{"formula": "monoclinic S₅V₂", "sg": "P2₁/m", "xc": "rev-vdW-DF2", "density of states N(E) averaged over approximately E_F ± 0.4 eV [states/eV per atom]": 0.254}
{"formula": "monoclinic PSSe₂Y₄", "sg": "P2/m", "xc": "mBEEF", "R at 589 nm [%]": 44.55, "RI at 589 nm": 0.941, "imaginary part of the refractive index at 589 nm": 1.738, "RI at 193 nm": 2.178, "imaginary part of the refractive index at 193 nm": 1.706}
{"formula": "C18H8N4O2", "sg": "P21/c", "xc": "rVV10", "lowest zone-centre optic mode frequency (negative when imaginary) [cm⁻¹]": 27.94}
{"formula": "cubic NNiV₃", "sg": "Pm3̄m", "case": "fixed V₃PtN cell", "xc": "WC", "net magnetization [μ_B/atom]": 0.00}
{"formula": "monoclinic C₈H₆O₂", "sg": "P2₁/c", "xc": "rVV10", "ΔE_f [eV atom⁻¹]": -0.20}
{"formula": "rhombohedral Cu₂PdZn₂", "sg": "R3̄m", "xc": "r²SCAN", "ΔE_f [eV atom⁻¹]": -0.24}
{"formula": "tetragonal HfN₈Si₅", "sg": "I4̄", "case": "+3% equibiaxial strain in (001), other strain components zero", "xc": "HSE", "computed E_g [eV]": 4.47}
{"formula": "tetragonal Ge₄MnTe₅", "sg": "I4", "xc": "PBEsol+DMFT", "remark": "not the ground state", "maximum dynamically screened moment of a d shell in the paramagnetic state [μ_B]": 4.734, "largest equal-time local magnetic moment of any d shell [μ_B]": 4.764}
{"formula": "PdPtNiGa", "sg": "P4/nmm", "xc": "MACE-MPA-0 (machine-learned potential)", "isotropic shear modulus μ (Hill approximation) [GPa]": 59.13, "VRH-averaged elastic modulus E [GPa]": 160.1, "elastic stiffness coefficient c11 [GPa]": 242.6, "elastic stiffness coefficient c12 [GPa]": 145.9, "elastic stiffness coefficient c13 [GPa]": 162.1, "elastic stiffness coefficient c33 [GPa]": 214.3}
{"formula": "monoclinic C₁₀H₆Ga₂F₄N₄", "sg": "C2/m", "case": "+1.5% [001] uniaxial strain", "xc": "HISS", "remark": "doubtful", "harmonic average of the effective mass of holes over crystal directions [mₑ]": 3.088}
{"formula": "trigonal CdMgS₆Zn₄", "sg": "P3m1", "xc": "GGA-PBEsol", "ΔE_f [eV atom⁻¹]": -0.86}
{"formula": "tetragonal AuNiPd₆", "sg": "P4/mmm", "case": "ferromagnetic", "xc": "GGA-PBEsol", "ΔE_f [eV atom⁻¹]": 0.00}